DFT results

| Formula | Symmetry | Case | Theory | E_vac − E_VBM [eV] |
|---|---|---|---|---|
| Tl2Se3 | C2/c | (010) surface, 9.4 Å film | r2SCAN | 4.71 |